r²SCAN+rVV10 run on Ba10Bi4O3 (I4/mmm) finished: mean linear thermal expansion at 300 K in the full quasi-harmonic approximation by r2SCAN = 19.2 10⁻⁶/K, share of the positive part of the expansion at 300 K that modes with a negative Grüneisen parameter cancel, by r2SCAN = 0.00 %
r²SCAN+rVV10 run on Cu2SiSe2S (Cmc21) finished: mean linear thermal expansion at 300 K in the full quasi-harmonic approximation by r2SCAN = 10.5 10⁻⁶/K, share of the positive part of the expansion at 300 K that modes with a negative Grüneisen parameter cancel, by r2SCAN = 4 %
r²SCAN run on MoB (I41/amd) finished: mean linear thermal expansion at 300 K in the full quasi-harmonic approximation by r2SCAN = 5.6 10⁻⁶/K, share of the positive part of the expansion at 300 K that modes with a negative Grüneisen parameter cancel, by r2SCAN = 0.00 %
r²SCAN run on ZrMnGe (P-62m) finished: mean linear thermal expansion at 300 K in the full quasi-harmonic approximation by r2SCAN = 9.5 10⁻⁶/K, share of the positive part of the expansion at 300 K that modes with a negative Grüneisen parameter cancel, by r2SCAN = 0.00 %
r²SCAN run on Ge2SiO6 (Ibam) finished: mean linear thermal expansion at 300 K in the full quasi-harmonic approximation by r2SCAN = 1.0 10⁻⁶/K, share of the positive part of the expansion at 300 K that modes with a negative Grüneisen parameter cancel, by r2SCAN = 79 %
r²SCAN run on Mg3MoO6 (R3) finished: mean linear thermal expansion at 300 K in the full quasi-harmonic approximation by r2SCAN = 10.0 10⁻⁶/K, share of the positive part of the expansion at 300 K that modes with a negative Grüneisen parameter cancel, by r2SCAN = 0.00 %
r²SCAN run on HfMoGe (Pnma) finished: mean linear thermal expansion at 300 K in the full quasi-harmonic approximation by r2SCAN = 7.3 10⁻⁶/K, share of the positive part of the expansion at 300 K that modes with a negative Grüneisen parameter cancel, by r2SCAN = 0.00 %
r²SCAN+rVV10 run on Sc2BiTe (Pbcm) finished: mean linear thermal expansion at 300 K in the full quasi-harmonic approximation by r2SCAN = 12.1 10⁻⁶/K, share of the positive part of the expansion at 300 K that modes with a negative Grüneisen parameter cancel, by r2SCAN = 0.00 %
r²SCAN+rVV10 run on verneite (Na2Ca3Al2F14) finished: mean linear thermal expansion at 300 K in the full quasi-harmonic approximation by r2SCAN = 20.0 10⁻⁶/K, share of the positive part of the expansion at 300 K that modes with a negative Grüneisen parameter cancel, by r2SCAN = 0.00 %
r²SCAN+rVV10 run on HgGaSbTe (R3m) finished: mean linear thermal expansion at 300 K in the full quasi-harmonic approximation by r2SCAN = 6.1 10⁻⁶/K, share of the positive part of the expansion at 300 K that modes with a negative Grüneisen parameter cancel, by r2SCAN = 35 %
r²SCAN run on Hf3GeN (Cmcm) finished: mean linear thermal expansion at 300 K in the full quasi-harmonic approximation by r2SCAN = 7.3 10⁻⁶/K, share of the positive part of the expansion at 300 K that modes with a negative Grüneisen parameter cancel, by r2SCAN = 0.00 %
r²SCAN run on Sc4Ga3Si (Pmm2) finished: mean linear thermal expansion at 300 K in the full quasi-harmonic approximation by r2SCAN = 11.1 10⁻⁶/K, share of the positive part of the expansion at 300 K that modes with a negative Grüneisen parameter cancel, by r2SCAN = 0.00 %